Simulation summary

DFT (r2SCAN) gives an In atom (bonded to 6 O; to 5 O without the defect; 2.50 Å from the defect) at interstitial H (charge -1; as a hydroxyl; nearest metals Zn at 2.5 Å, In at 2.5 Å, Zn at 2.5 Å, In at 2.6 Å and Zn at 2.6 Å) in amorphous InGaZnO4 quenched at 3 K/ps (remark: such values missed their lab check, which had only other elements; a learned potential made the glass; it may ionize in a larger cell; metals trap two of the electrons, and in HSE06 such forms are almost never as stable as charge +1; includes a lasting rearrangement of the glass) a ¹¹⁵In quadrupole coupling C_Q (eQV_zz/h) of -188 MHz and a ηQ of 0.83. ωB97X-D3(BJ) predicts that the gas-phase protolysis Ir(OH)2F4 + H2O → Ir(OH)3F3 + HF has a R_Ir–F (reacting bond in reactant 1) of 1.87 angstrom, an Ir–F Mayer bond order in the first reactant (reacting bond) of 0.84, a Hirshfeld atomic charge on iridium in reactant 1 of 0.80 e, a length of the reacting H–O bond in the second reactant of 0.96 angstrom and a Mayer bond order of the reacting H-O bond in the second reactant of 1.00. RPBE gives P segregant at the Ti-terminated Cu(111)/TiN(111) coincidence interface (one solute per 0.66 nm² of interface, lattice-matched at 4:3 surface cells with a 30° twist, mismatch strain of -2.4% and -2.4% taken up by TiN) (remark: the same calculation in r2SCAN missed its lab check; an idealized interface, with no sites tried inside the TiN; the conductor would break within itself first) a ΔW_sep per solute atom (Rice-Wang), solute on the Cu fracture surface, negative for embrittlement of 0.07 eV. r²SCAN+rVV10 predicts that interstitial N in Al4Sb3As (P-43m) (an ordered alloy) has a nearest-neighbour distance dNN of N (neighbour: Al), charge +1 of 1.84 angstrom, a nearest-neighbour distance dNN of N (neighbour: Al), charge 0 of 1.82 angstrom, a nearest-neighbour distance dNN of N (neighbour: Al), charge -1 of 1.80 angstrom and a nearest-neighbour distance dNN of N (neighbour: Al), charge -3 of 1.91 angstrom. rev-vdW-DF2 predicts that the band of the rock of CH3 bonded to C (mixed with the twist of CH2 bonded to C and Rh; the 4th highest in wavenumber of 4 such; one mode per cell) at the reacting site after the step ZnEt2 → ZnEt* + Et* on bare Rh(111) surface (A_cell = 1.0 nm²) (remark: such values missed their lab check in r2SCAN+rVV10; the product may have lower forms) has a harmonic frequency ω of 848 cm^-1. HSE06-D3(BJ)//r²SCAN+rVV10 gives the reaction Zn-O-H* + AlMe3 → Zn-O-AlMe2* + CH4 (next cycle's ligand exchange; following O-H* + ZnMe2 → O-ZnMe* + CH4 and then O-ZnMe* + H2O → O-Zn(OH)* + CH4; the grafted Zn is bonded to one O and one OH of the surface) on α-cristobalite SiO2(101) with 4.9 single silanols per nm² (1.63 nm² cell) (remark: not checked against measurements; includes a rearrangement after desorption) a desorption energy E_des of the gaseous product of -0.09 eV. DFT (r2SCAN) gives an O atom (bonded to 2 In and 2 Zn; 3.66 Å from the defect) at an O vacancy (charge +2; the missing O was bonded to 2 Ga and 1 Zn; nearest metals Zn at 2.1 Å, Ga at 2.3 Å, Ga at 2.9 Å, Ga at 3.0 Å and Zn at 3.7 Å) in amorphous In-Ga-Zn oxide (In:Ga:Zn = 1:2:1) (remark: not checked against measurements; a learned potential made the glass; without the cell's charged background, about 0.2 eV higher per unit of positive charge; with the core hole its sign may differ) an initial-state oxygen 1s core-electron binding energy minus its mean value in the film without defects of -0.05 eV and an O 1s binding energy shift in the initial-state approximation, relative to the same atom without the defect of 0.36 eV. ωB97X-D3(BJ) gives the reaction of TiI4 with CH3SH to form Ti(CH3S)I3 and HI in the gas phase a length of the newly formed Ti–S bond in the first product of 2.20 angstrom, a Ti–S Mayer bond order in the first product (new bond) of 1.35, a Hirshfeld charge of Ti in the first product of 0.20 e, a distance between the newly bonded H and I atoms in the second product of 1.61 angstrom and a Mayer bond order (MBO) of the newly formed H–I bond in the second product of 0.99. r²SCAN+rVV10 predicts that a C atom (in C4H10AlO; bonded to 3 H and Al) of the adsorbed product of the step O-H* + AlMe2(OiPr) → O-AlMe(OiPr)* + CH4 on α-Al2O3(0001) chlorinated to 5.1 terminal Cl and 5.1 bridging OH per nm² (coverage = 0.73/nm2) (remark: the product may have lower forms) has a C–H bond length of 1.09 angstrom, a C–Al bond length of 1.94 angstrom and a height h above the top non-H atom of the adsorbate-free slab of 0.3 angstrom. HSE06 ΔSCF on r²SCAN geometries predicts that a pair made of C substituting for O and W substituting for Hf (CO–WHf) in baddeleyite-type hafnium(IV) oxide (charge +2, on the O site with 3 Hf at 2.04 to 2.14 Å, atom: C with 1 O at 1.48 Å, 1 W at 1.88 Å and 1 Hf at 2.33 Å, part of the defect) (remark: such values missed their lab check) has a C 1s core-level binding energy shift relative to interstitial C in charge state +4 of -7.68 eV. rev-vdW-DF2 gives the HI* + O* → OH* + I* step on the Al-terminated (10-11) facet of Ni2Al3 (remark: not checked against measurements) a ΔrE for separately adsorbed species of -1.45 eV. r²SCAN+rVV10 predicts that the reaction GaCl3(g) → GaCl2* + Cl* (dissociative adsorption; GaCl2 goes to the In atom and Cl to the N atom) at two bonded surface atoms (bare In and bare N) on InN(11-20) surface without adsorbates (lateral cell area of 1.40 nm²) (remark: not checked against measurements) has an adsorption energy of the reactant before it reacts (negative values mean binding) of -3.64 eV. hybrid DFT (HSE06) gives W at an interstitial site (W_i) in cubic scandium sesquioxide (ground-state configuration along the migration path) (remark: the supercell may bias an open shell's anisotropy; not checked against measurements) a minimum eigenvalue of the elastic dipole tensor P(q = +2), electron chemical potential at the VBM (positive for a defect that expands the host) of 13.6 eV, an intermediate principal value of the elastic dipole tensor (positive = expansive) for charge state +2, Fermi level at the VBM of 15.6 eV and a largest principal value of the elastic dipole tensor in charge state +2 with the Fermi level at the VBM (positive for lattice expansion) of 17.8 eV. PW6B95-D3(BJ)//ωB97X-D3(BJ) gives the post-reaction complex of the ligand exchange Ta(CH3)3Br2 + Al(CH3)3 → Ta(CH3)4Br + Al(CH3)2Br in the gas phase (in the singlet electronic state) (remark: not checked against measurements) an enthalpy minus the summed enthalpies of the isolated reactants, all at 298 K of -66.1 kJ mol⁻¹. r²SCAN on HSE06 geometries gives Sn substituting for Hf (SnHf) in hafnon (hafnium(IV) silicate) (charge -1, spin 1/2, about D2d symmetry, nucleus: O with 1 Si at 1.61 Å, 1 Hf at 2.08 Å and 1 Sn at 2.39 Å, 2.39 Å from the atom with the most spin, mean of 4 alike) (remark: this charge is never the stable one; in a test radical the isotropic part was over 25% off the all-electron value) an isotropic ¹⁷O hyperfine constant A_iso of -29.1 MHz and an axial component of the ¹⁷O hyperfine tensor, (A∥ − A_iso)/2 of -6.35 MHz. TASK on r²SCAN geometries gives O-substituted BAs (F-43m, As-site dopant fraction 6.25%, dopant concentration 2.3×10²¹ cm⁻³) (periodic doping, neutral dopants in a C2v configuration, cell held at the pristine r2SCAN size and shape, no spin-orbit interaction) (remark: not checked against measurements; the valence band edge is ill-defined) a calculated mean energy of the second-lowest majority-spin impurity band in the gap above the valence band edge of 0.71 eV, a calculated bottom of the second majority-spin impurity band from the bottom of the gap, above the valence-band edge of 0.44 eV, a calculated E_top − E_VBM of the second-lowest majority-spin impurity band in the gap of 1.10 eV, a band filling of the second-lowest majority-channel impurity band inside the gap of 0.0 %, a share on O of the second-lowest majority-spin impurity band in the gap of 4 % and a contribution from atoms neighbouring the O impurity to the second-lowest-lying majority-spin defect band in the gap of 51 %. HSE06//r²SCAN+rVV10 gives the reaction H2S(g) → S(surface) + H2(g) on initially bare 4H-SiC(11-20), after adsorbing 3.7 S per nm² (1.07 nm² cell) (remark: r2SCAN+rVV10 missed its lab check on metals) an average reaction energy from zero to this coverage of -1.27 eV. DD-PBE0 on HSE06 geometries predicts that a pair made of As on the Ga site and Ga on the As site (AsGa–GaAs) in GaAs (gallium monoarsenide) (charge +1, spin 1/2, about Cs symmetry, nucleus: Ga with 4 As at 2.45 to 2.47 Å, 6.17 Å from the atom with the most spin, mean of 2 alike) (remark: probably depends on the cell's size; sensitive to the k-mesh; the isotropic part lacks core polarization) has a gallium-69 contact hyperfine constant of 12.7 MHz and a ⁶⁹Ga anisotropic hyperfine parameter b (A∥ = a + 2b) of 6.23 MHz. HSE06 ΔSCF on r²SCAN geometries predicts that a Zn atom (with a share of the trapped electrons; neighbours O at 1.94, 1.96 and 2.09 Å; nearest metal Ga at 2.43 Å; 4.21 Å from the defect) at interstitial H (charge -1; as a hydroxyl; nearest metals Ga at 2.5 Å, Zn at 2.5 Å, In at 3.0 Å, In at 3.0 Å and Ga at 3.0 Å) in amorphous In-Ga-Zn-O (In:Ga:Zn = 1:3:6) (remark: not checked against measurements; a learned potential made the glass; it may ionize in a larger cell; metals trap two of the electrons, and in HSE06 such forms are almost never as stable as charge +1; without the cell's charged background, about 0.2 eV higher per unit of positive charge) has a Zn 2p binding energy relative to the average for zinc in the defect-free film of -0.57 eV. rev-vdW-DF2 gives SiH3N(CH3)2* → SiH2N(CH3)2* + H* on the Ni/Si-terminated NiSi(010) surface (lattice parameters b < a < c) (remark: this method missed its lab check) an activation energy from the adsorbed reactant of 0.03 eV and an Ea,app (from the gas-phase reactant) of -1.68 eV. r²SCAN with semicore states predicts that an O atom (bonded to 1 In and 3 Zn at 1.99 to 2.23 Å) in amorphous oxide of In and Zn in the atomic ratio 1:2 (no defects, quench #6) (remark: such values missed their lab check; a learned potential made the glass) has an oxygen-17 quadrupolar coupling C_Q of 4.30 MHz. RPBE on rescaled r²SCAN geometries gives a freestanding NW (wire axis ∥ [100], D = 1.71 nm) of NbP (niobium monophosphide) (I41md) (wire stoichiometry Nb24P24, 48 atoms in the 1D unit cell) an electronic density of states at the Fermi energy, N(EF) of 0.561 states/(eV atom). LAK on r²SCAN geometries gives an O atom (bonded to 2 In and 2 Ga; 3.44 Å from the defect) at interstitial H (charge -1; as a hydroxyl; nearest metals Ga at 2.6 Å, In at 2.7 Å, In at 2.7 Å, In at 2.8 Å and Ga at 3.0 Å) in amorphous oxide of In and Ga in the atomic ratio 2:1 (remark: such values missed their lab check; a learned potential made the glass; it may ionize in a larger cell; metals trap two of the electrons, and in HSE06 such forms are almost never as stable as charge +1) an oxygen-17 quadrupolar coupling C_Q of 1.81 MHz. PBEsol + non-self-consistent spin-orbit coupling on rescaled r²SCAN geometries predicts that a free-standing 0.75 nm thick (100) film of OsAl (Pm-3m) (5 atomic layers, both faces Al-terminated, 300 K, current along [010]) (remark: not checked against measurements) has a ballistic conductance per unit width of 5.74 G₀/nm, an area-normalized ballistic conductance of 0.594 ×10¹⁵ S/m², a ballistic conductance per area normalized to the bulk value of 0.490 and a conductivity relative to bulk at the same constant relaxation time of 0.443.